1. Cu2ZrCl6 (space group R-3): PET-OMat-S+D3(BJ) (machine-learned potential) bulk elastic modulus 22 GPa
2. TaMoAs2 (space group Imm2, no. 44): DFT-PBEsol bulk elastic modulus 197 GPa
3. Cd3ZnSTe3 (space group Amm2, no. 38): PET-OMat-S (machine-learned potential) bulk elastic modulus 38 GPa
4. MgCdZnO3 (space group P3m1, no. 156): DFT-PBEsol bulk elastic modulus 119 GPa
5. InAl4AsPSb3 (space group Cm, no. 8): DFT-PBEsol bulk elastic modulus 59 GPa
6. ZnAl2Se2S2 (space group P2, no. 3): PET-OMat-S (machine-learned potential) bulk elastic modulus 48 GPa
7. ScHfNi (space group P4/nmm, no. 129): DFT-PBEsol bulk elastic modulus 101 GPa
8. Na2AgCuTe2 (space group P-6m2, no. 187): PET-MAD-S 1.6+D3(BJ) (machine-learned potential) bulk elastic modulus 35 GPa
9. MgCu6In (space group P-6m2, no. 187): PET-OMAD-S (machine-learned potential) bulk elastic modulus 114 GPa
10. TaZnRhAl (space group F-43m, no. 216): DFT-PBEsol bulk elastic modulus 187 GPa
11. Ba2ZrS2Te2 (space group I4/mmm, no. 139): SevenNet-l3i5 (machine-learned potential) bulk elastic modulus 42 GPa
12. ZrNiZnAl (space group P-3m1, no. 164): PET-OMat-S (machine-learned potential) bulk elastic modulus 117 GPa